{"compound": "elemental silicon-I", "system": "Sb_Si-H_i pair, charge 0, C3v symmetry, local vibrational mode: the highest of 2, mainly a stretch of Si-H", "method": "PBEsol at r2SCAN's lattice", "harmonic vibrational frequency (64-site supercell, single k-point) [cm-1]": 1546}